First-principles data

[r2SCAN with HSE06's shift] amorphous Ge₂₀Si₆Se₄₀Te₃₄ (remark: a learned potential made the glass): refractive index (1550 nm) = 3.102
[r2SCAN] amorphous N₅₀B₃₄Si₁₆ (3.116 g/cm3) (remark: a learned potential made the glass): zero-frequency dielectric constant = 9.86
[r2SCAN] amorphous 50PbO-50ZrO₂ (mol%) (remark: a learned potential made the glass): zero-frequency dielectric constant = 22.2
[r2SCAN with HSE06's shift] amorphous Si₀.₅₄Al₀.₂₆Y₀.₂O₀.₆₄₁N₀.₇₅₃ (remark: a learned potential made the glass): computed Tauc band gap = 4.44 eV, refractive index (633 nm) = 1.932